According to MS0, B4PAs2Sb (space group R3m) has a calculated band gap of 0.89 eV.